Calculated properties

## diamond cubic Si (space group Fd-3m), Al on Si's site next to Al on Si's site, charge -1, spin 1/2, about D3d symmetry, nucleus: Si with 4 Si at 2.34 to 2.36 Å, 3.89 Å from the atom with the most spin, mean of 12 alike
PBEsol on HSE06 geometries results
remark: the isotropic part lacks core polarization
²⁹Si Fermi contact term: 0.81 MHz
²⁹Si dipolar hyperfine coupling T (A∥ = a_iso + 2T): 0.17 MHz

## 3C-SiC (space group F-43m, #216), Cl on the C site, 3C polytype, charge +2, spin 1/2, about Td symmetry, nucleus: Si with 4 C at 1.87 to 1.90 Å, 3.13 Å from the atom with the most spin, mean of 12 alike
PBEsol on HSE06 geometries results
remark: the cell is far too small for this state; the isotropic part lacks core polarization
²⁹Si Fermi contact term: -1.02 MHz
²⁹Si dipolar hyperfine coupling T (A∥ = a_iso + 2T): -0.67 MHz

## alpha-quartz SiO2, Mg on the Si site, charge -1, spin 1/2, about C1 symmetry, nucleus: Si with 4 O at 1.60 to 1.65 Å, 1.65 Å from the atom with the most spin
DD-PBE0 on HSE06 geometries results
remark: HSE06, which gave the structure, may spread the hole too far; the isotropic part lacks core polarization
²⁹Si Fermi contact term: 40.1 MHz
²⁹Si dipolar hyperfine coupling T (A∥ = a_iso + 2T): -1.01 MHz

## beta-Si3N4 (space group P6_3/m, #176), As on the N site, charge -1, spin 1/2, on the N site with 3 Si at a mean 1.74 Å, about C1 symmetry, nucleus: Si with 4 N at 1.70 to 1.73 Å, 4.75 Å from the atom with the most spin
HSE results
remark: this charge is never the stable one; the isotropic part lacks core polarization
²⁹Si Fermi contact term: -70.6 MHz
²⁹Si dipolar hyperfine coupling T (A∥ = a_iso + 2T): -3.42 MHz